{"formula": "hexagonal BeO", "sg": "#186", "case": "WZ, (0001)[2-1-10] shear loading, other σij = 0", "xc": "r2SCAN", "small-strain shear modulus [GPa]": 147}